compound	space group	functional	result
scheelite-type LuAsO$_{4}$	-	HSE	calculated minimum direct band gap 5.93 eV; crystal density 7.72 g/cm^3
monoclinic Sr$_{2}$Cu$_{2}$Ga	C2/c, #15	r²SCAN	total magnetic moment per atom 0.00 μ_B/atom
hexagonal LuSF	P6$_{3}$/mmc, #194	r²SCAN	total magnetic moment per atom 0.00 μ_B/atom
rhombohedral Na$_{2}$LiBi	R3m, #160	r2SCAN+rVV10	crystal density 4.40 g/cm^3; cohesive energy 2.09 eV atom⁻¹
zircon-type LuPO4	I41/amd	GGA-PBEsol	αK_T (PBEsol, 300 K) 1.91 MPa/K
hexagonal ScMoC$_{2}$	P6$_{3}$/mmc, #194	linear response in PBEsol	electron-phonon coupling strength 1.81
rhombohedral CaPb$_{2}$TeO$_{6}$	R-3, #148	G0W0 with spin-orbit coupling	calculated band gap E$_{g}$ 4.54 eV
Nb2BeBP	P-6m2	phonons alone in r2SCAN, at 300 K	electron MFP at 300 K from r²SCAN 10.4 nm
orthorhombic NbSiB	Cmcm, #63	r²SCAN	electrical resistivity at 300 K 9.6 uOhm cm
orthorhombic ScNbB$_{3}$	Cmcm, #63	r²SCAN	unscreened plasma frequency ω$_{p}$ from the r²SCAN functional 4.64 eV; ρ(300 K) for 8 nm × 8 nm wire from r2SCAN 15.3 uOhm cm; r2SCAN electron-phonon resistivity at 77 K in the Ziman approximation 0.60 uOhm cm; temperature coefficient of resistivity (TCR) due to electron-phonon scattering at 300 K, calculated with r2SCAN 0.518 % per K; Drude momentum relaxation time at T = 300 K calculated with r²SCAN 16.8 fs; ρ$_{max}$/ρ$_{min}$ over crystal directions in r2SCAN 2.24
monoclinic SrTiGeO$_{5}$	Cc, #9	r²SCAN	calculated minimum direct band gap 3.46 eV
tetragonal KSn$_{2}$Cl$_{5}$	I4/mcm, #140	r2SCAN+rVV10	V/N 26.9 Å³ per atom